Formula  System  Theory  Remark  Result
theta-Al2O3  (v_Al + N_O) complex, defect charge 0, O site with coordination number 3, local symmetry Cs  HSE06 at r²SCAN's lattice  -  bond length N-O (at the defect) 1.264 Å
polar Pca2₁ Hf0.5Zr0.5O2 with cation-site fractions of 12.5% Y and 6.25% W  fully relaxed, one Hf13Zr13Y4W2O64 SQS, lowest unconstrained polarization switching pathway found for 32 f.u.  DFT (LDA)  not checked against measurements  switching barrier 25.0 meV per formula unit